DFT results

H₃O⁺-assisted hydrolytic Si–C bond rupture in aqueous medium (Si(OH)₃-CH₂SiH₃ cluster for SiC or SiCO) (2 further explicit waters, etchant at 1 mol/L, dissociative path) was studied in LC-ωPBE-D3(BJ)/SMD//B3LYP-D4 (remark: this method missed its lab check; the change with temperature is unreliable; probably too high, as the hydronium must stay beside the bond), where its log10 of the Eyring rate per bond in s⁻¹ (80 °C, 1 mol/L of etchant) equals -10.9 and its log10 of the Eyring rate per bond in s⁻¹ (160 °C, 1 mol/L of etchant) equals -8.1.

gaseous Ta(OMe) (name: methoxotantalum) was studied in ωB97X-D3(BJ), where its Ta-O distance equals 1.813 Å.

HfCl4 adsorbed on a full inhibitor layer of N,N-dimethylaniline (bound by PhNMe2 → C8H10N* + ½ H2; 2.0 per nm²) on pristine W(110) (1.48 nm² cell, gas at 10 Pa) was studied in transition-state theory on rev-vdW-DF2//r2SCAN+rVV10 (remark: not checked against measurements; with estimated vibrations), where its log10 of the equilibrium fractional coverage by the intact molecule, ignoring reactions (250 °C) equals -6.5.

the prereaction complex for gas-phase formation of RuH(NH₂)Cl₄ from RuCl₄ and NH₃ by oxidative addition (OA) (singlet) was studied in r2SCAN-D4//ωB97X-D3(BJ) (remark: not checked against measurements; a ground state's spin is unsure), where its enthalpy at 298 K relative to the separated reactants equals -107.0 kJ/mol.

Within scalar-relativistic ωB97M-V, an isolated neutral As–Pt atom pair (lowest electronic state found, head-on collision, by centre-of-mass energy) (remark: not checked against measurements) is found to have a distance of closest approach (at 300 eV) of 0.919 Å, a distance of closest approach (at 1000 eV) of 0.680 Å and a distance of closest approach (at 3000 eV) of 0.503 Å.

Within r²SCAN, V-doped polar orthorhombic (Pca2_1) HfO₂ with V on 12.5% of the cation sites and compensating vacancies on 3.12% of the cation sites (stress-free, one quasi-random Hf27V4O64 cell, uniform polarization reversal with oxygen crossing the cation planes, through Pbcm) (remark: the same calculation in r2SCAN+rVV10 missed its lab check; real films switch at far lower fields) is found to have an intrinsic coercive field from the path's steepest slope (forward) of 20.8 MV/cm and an intrinsic coercive field from the path's steepest slope (backward) of 25.8 MV/cm.

Within transition-state theory on ωB97M-V//PBE0-D3(BJ) with Lindemann falloff, the gas-phase reaction Ti(N(CH3)2)4 → Ti(CH3NCH2)(N(CH3)2)2 + HN(CH3)2 (remark: this method missed its lab check on main-group rates; the saddle lies below the separated products) is found to have a log10 of the rate constant in s⁻¹ (300 °C, in 100 Pa of N2) of -1.0.

N occupying the oxygen site in amorphous 3:1:1 In-Ga-Zn oxide (at an O site originally bonded to Ga at 1.86 Å, Zn at 2.06 Å, In at 2.34 Å, In at 2.48 Å) was studied in HSE (remark: a learned potential made the glass; not checked against measurements, and a related check on crystals missed; a single hole may be bound too weakly; one site in one model), where its transition level below conduction band (+1/0) equals 0.04 eV, its transition level below conduction band (0/-1) equals 0.56 eV, its transition level above valence band (+1/0) equals 2.25 eV and its transition level above valence band (0/-1) equals 1.73 eV.

Within HSE06 on r2SCAN geometries, an O atom (neighbours Ga at 1.89 Å (which has 3 O), In at 2.15 Å (5 O), In at 2.15 Å (5 O), Ga at 2.25 Å (5 O); 2.53 Å from the defect) at an O vacancy (charge +1; the missing O was bonded to 1 In and 2 Ga; nearest metals Ga at 1.7 Å, In at 2.2 Å, Ga at 2.7 Å, In at 3.4 Å and Ga at 3.4 Å) in amorphous 1:4:1 indium-gallium-zinc oxide (remark: not checked against measurements; a learned potential made the glass; this form is never the stable one in HSE06) is found to have an isotropic ¹⁷O hyperfine coupling of -96.0 MHz, a principal ¹⁷O hyperfine value (smallest in size) of -83.0 MHz, a principal ¹⁷O hyperfine value (middle in size) of -84.0 MHz and a principal ¹⁷O hyperfine value (largest in size) of -122 MHz.

COOH adsorbed on Ru(0001) precovered with 1.3 (Cp) per nm² (1.59 nm² cell) was studied in optB88-vdW//rev-vdW-DF2 (remark: the same calculation in rev-vdW-DF2 missed its lab check on clean surfaces), where its formation energy (against H2O(g), CH4(g) and H2(g)) equals 0.83 eV.

A surface Ru atom (bonded to 6 Al and 4 Ru, and to N of the adsorbate; 0.1 Å above the adsorbate-free surface's top heavy atom) beside intact adsorbed pyridine on bare RuAl (110) substrate (coverage 1.00 per nm²) was studied in RPBE ΔSCF on r2SCAN+rVV10 geometries (remark: its lab check passed, but had no case like this; its calibration, in a metal, may not carry over), where its core-level Ru 3d5/2 binding energy (from the Fermi level, calibrated to one measured line) equals 278.91 eV.

Within rev-vdW-DF2 with HSE06 band edges, H on N's site in YAl3N4 (Cm) (an ordered alloy, on the 2a site with 2 Al + 2 Y neighbours at a mean 1.99 Å, with the pure elements as reservoirs) (remark: not checked against measurements) is found to have a formation energy with Fermi level in mid gap of 1.93 eV and a most stable charge with Fermi level in mid gap of 2 e.

H atom transfer from adsorbed CH₃CNCH₂ to the Al-terminated θ-CuAl₂(001) surface, leaving CH₂CNCH₂* was studied in harmonic transition-state theory on optB88-vdW//rev-vdW-DF2 (remark: the same calculation in rev-vdW-DF2 missed its lab check on barriers; the surface itself rearranges), where its log10 of the backward rate constant in s⁻¹ (300 °C, per site at unit coverages) equals 3.6.

Within rev-vdW-DF2, a 180°-twisted SnSe₂ bilayer with AbC AcB stacking (sites lettered from the bottom, anions in capitals, in an applied vertical field D/ε0, positive upward, atoms held fixed, steps are vacuum above minus below, without the applied field's own drop) (remark: not checked against measurements) is found to have an electrostatic potential step at 2 V/nm of 2232.0 mV.

Within transition-state theory on optB88-vdW//r2SCAN+rVV10, the reaction O-[C3H9Si]* + WF6 → O-WF5* + [C3H9Si]F at a full inhibitor layer of (dimethylamino)trimethylsilane (bound by SiMe3(NMe2) + H* → SiC3H9* + C2H7N; 2.8 per nm²), less one molecule per cell, on amorphous SiO₂ surface bearing 4.1 OH groups per nm² (1.45 nm² cell, gas at 10 Pa) (remark: not checked against measurements; one patch of a glass that a learned potential made; the slab has a lower form; with estimated vibrations) is found to have a log10 of the net rate per site in s⁻¹, ignoring competing reactions (250 °C) of -15.0, a log10 of the net rate per site in s⁻¹, ignoring competing reactions (400 °C) of -11.7 and a log10 of the net rate per site in s⁻¹, ignoring competing reactions (550 °C) of -9.6.

Within transition-state theory on r2SCAN+rVV10, the reaction MoO2Br2 → MoO2Br* + Br* on OH-terminated a-WO₃ (4.1 OH/nm²) as a model for tungsten native oxide (1.46 nm² cell, gas at 10 Pa) (remark: this method missed its lab check on sticking probabilities; a lower path may exist; a structure isn't fully relaxed; one patch of a glass that a learned potential made; the saddle may be that of another motion; with estimated vibrations) is found to have a log10 of the prefactor of the reaction from the adsorbed state in s⁻¹ (250 °C) of 12.1 and a log10 of the rate constant of the reaction from the adsorbed state in s⁻¹ (250 °C) of 9.2.

A Zn atom (bonded to 4 O and 1 H; to 4 O without the defect; 1.78 Å from the defect) at an O vacancy holding two H (charge 0; as two H on metals; the missing O was bonded to 1 In and 3 Zn; nearest metals Zn at 2.0 Å, Zn at 2.1 Å, In at 2.4 Å, Zn at 2.6 Å and Zn at 2.6 Å) in indium zinc oxide (amorphous, 1 In per 5 Zn) was studied in LAK on r2SCAN geometries (remark: such values missed their lab check; a learned potential made the glass), where its quadrupole coupling C_Q of ⁶⁷Zn equals 29.8 MHz.

Within r²SCAN, monoclinic ZrO₂, space group P21/c, with Sn substituted on 18.8% of the cation sublattice (stress-free, one quasi-random Zr26Sn6O64 cell) (remark: not checked against measurements) is found to have a shortest edge of the pseudocubic cell of 5.153 Å, a middle edge of the pseudocubic cell of 5.159 Å and a longest edge of the pseudocubic cell of 5.397 Å.

the prereaction complex for gas-phase formation of Rh(NH₂)₂Cl(PF₃)₂ from RhCl(PF₃)₂ and N₂H₄ by oxidative addition (OA) (singlet) was studied in ωB97M-V//ωB97X-D3(BJ) (remark: not checked against measurements), where its enthalpy at 298 K relative to the separated reactants equals -158.2 kJ/mol.

the aqueous conversion of [Co(C2O4)2(H2O)2]²⁻ (octahedral, quartet, ligand bound by 4 carboxyl O) to [Co(C2O4)2(H2O)]²⁻ (trigonal bipyramidal, quartet, ligand bound by 4 carboxyl O) (balanced by liquid water; ligand, in any protonation state: oxalate) was studied in r2SCAN-D4/SMD//B3LYP-D4 with no outer waters (remark: not checked against measurements), where its standard Gibbs energy change at 25 °C equals 9.2 kJ/mol.

Within r2SCAN+rVV10, the band of the rock of CH3 bonded to C (mixed with the rock of CH3 bonded to N; rock of CH2 bonded to C and N; the highest in wavenumber of 4 such; one mode per cell) at the reacting site after the step Hf(NEtMe)4 → Hf(NEtMe)3* + NEtMe* on adsorbate-free Si(100) with tilted dimers in a p(2×2) arrangement (1.2 nm² cell) (remark: the product may have lower forms) is found to have a harmonic wavenumber of 1227 cm-1.

A Si atom (bonded to 1 O at 1.68 Å and 3 Si at 2.36 to 2.39 Å; 1.7 Å from the defect's centre; 2.5 Å into the Si from the interface) at a regular Si-Si bond with added 2 H (charge 0; 1.3 Å into the Si from the interface) in a stack of Si(001) with an overlayer of SiO₂ (model 2) was studied in HSE06 ΔSCF (remark: atoms' shifts narrowly missed their lab check; one small model of the interface; atoms move off their sites; the named bond stays whole, and another breaks; the frozen core made Si's shifts 12% too large in test molecules), where its core-level Si 2p binding-energy shift (relative to the same atom without the defect) equals -0.05 eV.

Within r²SCAN, an additional lithium atom in the amorphous Sc₂O₃ matrix (charge +1, mean over cells) (remark: a learned potential made the glass) is found to have a Bader charge of Li (at the start of migration) of 0.89 e, a net spin moment (at the start of migration) of 0 μB, a distance from Li to its nearest atom (at the start of migration) of 1.83 Å and a strain energy of the glass (at the start of migration) of 0.91 eV.

an isolated neutral B–Na atom pair (lowest electronic state found, positive if the Na end is positive) was studied in scalar-relativistic r2SCAN, where its dipole moment (1.2 Å apart) equals 5.72 D, its dipole moment (1.3 Å apart) equals 5.68 D, its dipole moment (1.4 Å apart) equals 5.64 D, its dipole moment (1.5 Å apart) equals 5.61 D, its dipole moment (1.6 Å apart) equals 5.63 D and its dipole moment (1.8 Å apart) equals 5.89 D.